DFT results

Hf3ZrN (space group Pm-3m) | HISS | calculated band gap: 0.00 eV
Rh6CoPt2, (100) film, about 11 Å thick (on the ordered crystal's own axes), with Cu for the outermost Rh | HSE06 | calculated band gap: 0.00 eV
RuIrCu (space group P4/nmm) | HISS | calculated band gap: 0.00 eV
Zr2TaMoC4 (11-20) (space group R3m), 8.0 Å slab | PBEsol | calculated band gap: 0.00 eV
MgGaNO (space group Pca2_1) | r²SCAN | calculated band gap: 2.64 eV
RaCaScSbO6 (space group F-43m) | PBEsol | calculated band gap: 3.58 eV
La3Cu2Zn7 (100) (space group C2/m), 13.2 Å slab | LDA | calculated band gap: 0.00 eV
K2CaSn2S4 (space group C2/m), (100) surface, 19.5 Å film | HSE06 | calculated band gap: 1.69 eV
Ba4SbTe2Br (space group I4/mmm), (100) surface, 3.4 Å film | HSE06 | calculated band gap: 1.41 eV
AuSn4, (010) film, t ≈ 12 Å, outermost Sn atoms replaced with Sb | HISS | calculated band gap: 0.00 eV
UCrO4 (001) (space group P2_1/c), 5.3 Å slab | HSE06 (remark: doubtful) | calculated band gap: 2.90 eV
TiCo3 (space group R-3m), (0001) surface, 18.4 Å film | BEEF-vdW (remark: doubtful) | calculated band gap: 0.00 eV
Mg4Pd5Au (110) (space group P4/mmm), 6.8 Å slab | HSE06 | calculated band gap: 0.00 eV
LaZnSi (space group P63/mmc), (11-20) surface, 4.2 Å film | HSE12s | calculated band gap: 0.00 eV
K2CdSnS4 (001) (space group I-42m), 16.8 Å slab | TASK | calculated band gap: 1.09 eV [experiment: bulk K2CdSnS4 (monoclinic): band gap 2.2 eV]
CaPdPtAu4 (space group I-4m2) | PBEsol+DMFT | calculated band gap: 0.00 eV